Computed values

Crystal, Space group, Case, Theory, Theoretical widest gap in the density of states around E_F [eV], Theoretical gap between the highest occupied and lowest unoccupied levels [eV]
stannite Cu₂CdSnTe₄, -, "point defect Sr_Cd, 1 out of 4", hybrid DFT (HSE06), 0.792, 0.792
GaAlAsSb, "P-4m2, #115", -, hybrid DFT (HSE06), 1.200, 1.200